Simulation summary

- Fe3NiN [Pm-3m], on the lattice of Fe3PdN: DFT (r2SCAN) total magnetic moment per atom 1.82 Bohr magnetons per atom; vs expt.: unstrained Fe3NiN (Pm-3m): saturation moment per atom = 1.44 μB
- Y3TiO6 [P-62m, no. 189], (0001)-plane biaxial strain: +2.25%: DFT (LDA) total magnetic moment per atom 0.07 Bohr magnetons per atom
- Fe3NiSi [P213], +3.6% biaxial strain in the (001) plane, other dimensions held: DFT-PBEsol total magnetic moment per atom 1.43 Bohr magnetons per atom
- LiCr3O8 [Pnnm, no. 58], magnetic ordering: ferromagnetic: B3LYP total magnetic moment per atom 0.25 Bohr magnetons per atom
- Li3Ti2VO6 [C2/m, no. 12]: PBE+U total magnetic moment per atom 0.00 Bohr magnetons per atom
- VPtTe4 [P2/m, no. 10], pressurized to 4 GPa: rev-vdW-DF2 total magnetic moment per atom 0.26 Bohr magnetons per atom
- lithium manganese(II) phosphate (LiMnPO4) [P-421m, no. 113]: DFT-PBEsol (remark: not the ground state) total magnetic moment per atom 0.71 Bohr magnetons per atom
- MnNi [Amm2, no. 38]: DFT (LDA) total magnetic moment per atom 0.00 Bohr magnetons per atom
- TaVO4 [P-421m], spins alternating (100) planes: DFT-PBEsol total magnetic moment per atom 0.00 Bohr magnetons per atom
- NiFe [R-3m, no. 166], under uniaxial strain of +2% in the [11-20] direction: DFT-PBEsol total magnetic moment per atom 1.55 Bohr magnetons per atom; vs expt.: unstrained Fe0.5Ni0.5 (alloy, Fm-3m): saturation moment per atom = 1.56 μB (single crystal, 300 K, disordered, volume magnetization)
- Cu2MnSn [Cmcm], -2.25% biaxial strain in the (100) plane, other dimensions held: SCAN total magnetic moment per atom 0.98 Bohr magnetons per atom; vs expt.: unstrained Cu2MnSn (Fm-3m): saturation moment per atom = 1.02 μB (printed as average moment per Mn atom)
- MnRuAs [P-62m, no. 189], pressurized to 4.5 GPa: DFT-PBEsol total magnetic moment per atom 1.29 Bohr magnetons per atom; vs expt.: MnRuAs (Fe2P type, P-62m) at ambient pressure: saturation moment per atom = 1.3 μB